Calculated properties

C40 tantalum digermanide (under 15 GPa) was studied in LDA, where its density of states within about 0.2 eV of the Fermi level equals 0.357 states/eV per atom.
Within HSE06, BaCaMg (space group #107) ((110) in-plane biaxial strain of +1%) is found to have a lowest optical phonon at the zone centre (negative if imaginary) of 83.51 cm⁻¹.
ZnPt2In (space group #25) was studied in PBEsol, where its density of states within about 0.2 eV of the Fermi level equals 0.268 states/eV per atom, its mean Fermi velocity equals 10.69 10⁵ m/s, its shear modulus (Hill average) equals 31.83 GPa, its Young's modulus (Hill average) equals 90.08 GPa, its Poisson's ratio (Hill average) equals 0.415 and its longitudinal speed of sound in a polycrystal equals 3.821 km/s.
Within PBEsol, Nb2W5 (space group #166) ((0001) in-plane biaxial strain of -0.5%) (remark: without LO-TO splitting) is found to have a top optical phonon of 244 cm-1.